Simulation summary

According to r2SCAN+rVV10, Ca₉Sn₃Si₄O₁₆I₈ (P1, No. 1) has an E_f of -2.59 eV atom⁻¹.
According to r²SCAN, Co₅Pt (010) (Cmmm, No. 65) has a surface energy of 2.19 J m-2.